Task: estimate the rev-vdW-DF2 result for the band of the rock of BH2 bonded to two Ge (mixed with the twist of BH2 bonded to two Ge; one mode per cell) at the reacting site after the step B2H6(g) → BH3* + BH3(g) (at the two atoms of one dimer (bare Ge and bare Ge)) on otherwise H-covered Si(001)-2×1, with its top layer of Ge (2.4 nm² cell) (remark: the product may have lower forms).
Answer: harmonic wavenumber 600 cm-1

Q: What does rev-vdW-DF2 give for the band of the twist of SiH2 bonded to I and N (mixed with the bend of NH bonded to two Si; skeletal bend at SiH2 bonded to I and N; one mode per cell) at the reacting site after the step N-H* + SiH2I2 → N-SiH2I* + HI on β-phase Si<sub>3</sub>N<sub>4</sub> (0001) surface with areal densities of 6.0 NH<sub>2</sub>/nm² and 6.0 NH/nm² (1.5 nm² cell) (remark: such values missed their lab check in r2SCAN+rVV10; the product may have lower forms)?
A: The harmonic wavenumber is 791 cm-1.